First-principles data

TiV4Fe5 (P4/mmm); r2SCAN; V/N: 12.8 Å3/atom